First-principles data

tetragonal ordered Sn0.25Ge0.25Si0.5 in I-42d, tetragonal | r2SCAN meta-GGA | hole polaron effective mass 0.27 m0
claudetite I (As2O3) | r2SCAN+rVV10 and r2SCAN | hole polaron effective mass 7.3 m0
monoclinic ordered Mg0.5Cd0.5Te0.25Se0.75 in C2, monoclinic | r2SCAN+rVV10 and r2SCAN | hole polaron effective mass 0.91 m0
triclinic SrMo2O5(SeO3)2 in P-1, triclinic | r2SCAN+rVV10 and r2SCAN | hole polaron effective mass 10 m0
triclinic As2Te3O11 in P-1, triclinic | r2SCAN+rVV10 and r2SCAN | hole polaron effective mass 7.1 m0
monoclinic SnPO3F in P2_1/c, monoclinic | r2SCAN+rVV10 and r2SCAN | hole polaron effective mass 6.0 m0
half-Heusler HfPtSn | r2SCAN meta-GGA | hole polaron effective mass 0.67 m0
Hg2CdS3 in Cmc21 | r2SCAN+rVV10 and r2SCAN | hole polaron effective mass 1.1 m0